First-principles data

Task: estimate the r2SCAN ΔSCF on r2SCAN+rVV10 geometries result for an Al atom (in C4H13AlNO; bonded to H, O and N, and to 3 O of the surface) of the adsorbed product of the step O-AlH2(NEtMe2)* + H2O → O-AlH(OH)(NEtMe2)* + H2 (earlier: AlH3(NEtMe2) binds at O-H and loses H as H2) on hydroxylated α-Al2O3(0001) surface with 15.3 bridging OH groups per nm² (coverage 0.73 per nm²) (remark: its lab check passed, but had no case like this; the product may have lower forms).
Answer: Al 2p3/2 core-level shift with respect to the substrate line -0.15 eV, Al 2p3/2 BE shift from the substrate line (initial-state part only) -0.23 eV and final-state contribution to the Al 2p3/2 core-level shift relative to the substrate peak 0.08 eV